Computed values

Q: What does MS1 give for orthorhombic NbV2Ge (space group #40) (on the lattice of NbV2Si)?
A: The near-Fermi-level density of states (DOS, window half-width ≈ 0.2 eV) is 1.186 states/eV per atom.

Task: estimate the vdW-DF-cx result for orthorhombic Ta3Ti2W3 (space group #71) (-0.8% uniaxial strain along [001]).
Answer: near-Fermi-level density of states (DOS, window half-width ≈ 0.2 eV) 1.096 states/eV per atom

Task: estimate the GGA-PBEsol result for CdSn2ZnO4 (space group Cmmm).
Answer: near-Fermi-level density of states (DOS, window half-width ≈ 0.2 eV) 0.103 states/eV per atom

Q: What does LAK give for Zr4TaN4 (space group I4/m)?
A: The near-Fermi-level density of states (DOS, window half-width ≈ 0.2 eV) is 0.273 states/eV per atom.

Q: What does GGA-PBEsol give for trigonal Sn3Ge2Si3 (space group #156) (at 3 GPa)?
A: The near-Fermi-level density of states (DOS, window half-width ≈ 0.2 eV) is 0.186 states/eV per atom.

Q: What does GGA-PBEsol give for monoclinic MgBi2O6 (space group #12) (remark: doubtful: the average over energy may be far from the value at the Fermi level itself, and can even change the other way)?
A: The near-Fermi-level density of states (DOS, window half-width ≈ 0.2 eV) is 0.323 states/eV per atom.

Task: estimate the r²SCAN result for tetragonal TaCo4Si5 (space group #123) (on the lattice of TaCo4Al5).
Answer: near-Fermi-level density of states (DOS, window half-width ≈ 0.2 eV) 0.386 states/eV per atom, spin polarization near the Fermi level -15.02 %, Voigt–Reuss–Hill shear modulus 31.85 GPa, Young's modulus E in the Hill approximation 89.26 GPa, C11 242.0 GPa and C12 70.69 GPa

Task: estimate the r²SCAN result for cubic TlPtF3 (space group #221).
Answer: near-Fermi-level density of states (DOS, window half-width ≈ 0.2 eV) 0.263 states/eV per atom